According to HSE06 on r2SCAN+rVV10 geometries, layered hexagonal (held flat) AlN with Li on 4.17% of the cation sites and Ti on 8.33% of the cation sites (stress-free, one quasi-random Al42Ti4Li2N48 cell) (remark: not checked against measurements) has a ΔEv relative to wurtzite (anion alignment) of 0.43 eV and a conduction-band offset relative to the wurtzite phase, aligned at the anions of -0.30 eV.
At the HSE06 on r2SCAN+rVV10 geometries level, planar-constrained hexagonal h-GaN with 25% of the cations replaced by Yb (fully relaxed Ga36Yb12N48 supercell, one special quasi-random structure) (remark: not checked against measurements; 4f levels left out) shows a ΔEv relative to wurtzite (anion alignment) of 0.79 eV and a conduction-band offset relative to the wurtzite phase, aligned at the anions of -0.10 eV.
At the HSE06 on r2SCAN+rVV10 geometries level, zincblende GaN with 8.33% Gd cation substitution (fully relaxed Ga44Gd4N48 supercell, one special quasi-random structure) (remark: not checked against measurements; 4f levels left out) shows a ΔEv relative to wurtzite (anion alignment) of -0.01 eV and a conduction-band offset relative to the wurtzite phase, aligned at the anions of -0.14 eV.
At the HSE06 on r2SCAN+rVV10 geometries level, layered hexagonal (held flat) AlN with La on 8.33% of the cation sites (stress-free, one quasi-random Al44La4N48 cell) (remark: not checked against measurements) shows a ΔEv relative to wurtzite (anion alignment) of 0.66 eV and a conduction-band offset relative to the wurtzite phase, aligned at the anions of 0.05 eV.